Calculated properties

amorphous InGaZnO4 with 6.9 OH per nm², band of the Ga-O stretch of OH bonded to Ga (one mode per cell) at the reacting site before the step O-H* + O-Si(SiCl3)Cl2* → (O)2Si(SiCl3)Cl* + HCl (earlier: Si2Cl6 binds at O-H and loses Cl as HCl; SiCl3 = trichlorosilyl), 1.2 nm² cell
functional: rev-vdW-DF2
remark: one small patch, and a learned potential made the glass
mean length of the stretching bonds: 1.838 Å

(0001) slab in vacuum with 6 cation layers cleaved from bulk wurtzite ZnO (space group P6_3mc), 2×2 slab model with a 36 Å² cross section, Cl⁻/H⁺ added to the positive/negative side, 1 per side
functional: r2SCAN+rVV10
remark: not checked against measurements; unsure, as the film's gap is nearly or fully closed in r2SCAN+rVV10; includes the effect of the field from its faces' net charge; the bare film is only metastable
energy change from the bare film (per pair of charges put on the faces, taking up HCl, negative if favorable): -4.668 eV